When HCOOH(ads) → CHOH(ads) + O(ads) on Ru(0001) with 1.3 nm⁻² of preadsorbed 2,3-dimethylbutadiene (1.59 nm² cell, dmbd: 2,3-dimethylbutadiene) is calculated with r2SCAN+rVV10//rev-vdW-DF2 (remark: the same calculation in rev-vdW-DF2 missed its lab check on clean surfaces' barriers), the energy barrier for the surface reaction from the adsorbed initial state is 0.61 eV.